First-principles data

formula, space group, theory, remark, mean electron mass [electron masses]
Ga7N3SbAs3, R3, DFT (PBEsol), doubtful: the gap is so narrow that the bands may be inverted, 0.03